MgSiO3 (space group R3c), +2.4% (0001) biaxial strain by PBE0@PBE -> calculated minimum direct band gap 7.143 eV; vs experiment: unstrained MgSiO3 (enstatite, Pbca): band gap 8.8 eV (300 K, normal-incidence specular reflectance)